Simulation summary

amorphous 2:3:1 indium-gallium-zinc oxide, Ga atom (with a share of the trapped electrons; neighbours O at 1.86, 1.93 and 1.94 Å; nearest metal Ga at 2.49 Å; 3.1 Å from the defect) at interstitial H (charge -1; as a hydroxyl; nearest metals In at 2.3 Å, Ga at 2.5 Å, Ga at 2.6 Å, Ga at 2.7 Å and Zn at 3.0 Å) | LAK ΔSCF on r²SCAN geometries (remark: not checked against measurements; a learned potential made the glass; metals trap two of the electrons, and in HSE06 such forms are almost never as stable as charge +1; includes a lasting rearrangement of the glass; without the cell's charged background, about 0.2 eV higher per unit of positive charge) | core-level Ga 2p binding-energy shift (relative to its element's mean in the defect-free film) -0.40 eV
In-Ga-O in the amorphous phase (In:Ga at. ratio 1:2), Ga atom (neighbours O at 1.85, 1.96, 2.03 and 2.04 Å; H at 1.75 Å; nearest metal Ga at 2.94 Å; 1.75 Å from the defect) at an O vacancy holding two H (charge +2; as one H on metal and a hydroxyl; the missing O was bonded to 1 In and 2 Ga; nearest metals Ga at 1.9 Å, In at 2.2 Å, Ga at 2.5 Å, Ga at 2.8 Å and Ga at 3.6 Å) | LAK ΔSCF on r²SCAN geometries (remark: not checked against measurements; a learned potential made the glass; without the cell's charged background, about 0.2 eV higher per unit of positive charge) | core-level Ga 2p binding-energy shift (relative to its element's mean in the defect-free film) 0.32 eV